DFT results

According to r2SCAN, tetragonal VAcO4 in I41/a, tetragonal has a magnetic moment of 0.0 μB/atom.

According to r2SCAN, holmium nickelate perovskite in Pnma, orthorhombic (remark: 4f moments left out) has a magnetic moment of 0.2 μB/atom.

According to optB86b-vdW, Au2Be in I4/mmm has a magnetic moment of 0.0 μB/atom.

According to HSE06, monoclinic MnSiO3 (manganese metasilicate) in C2/c, monoclinic has a magnetic moment of 0.0 μB/atom.

According to r2SCAN, marokite-type trimanganese tetroxide has a magnetic moment of 0.0 μB/atom. As measured, Mn3O4 (body-centred tetragonal, I41/amd) has a saturation moment per atom of 0.264 μB (0 K).

At the r2SCAN level, orthorhombic LiAlSe2 (lithium aluminum selenide) in Pna21, orthorhombic shows a magnetic moment of 0.0 μB/atom.

At the r2SCAN+U level, orthorhombic lanthanum yttrium oxide in Pnma, orthorhombic shows a magnetic moment of 0.0 μB/atom.

According to r2SCAN, orthorhombic Al2Zn2Ti3 in Cmmm, orthorhombic (remark: the magnetic order is undecided) has a magnetic moment of 0.0 μB/atom.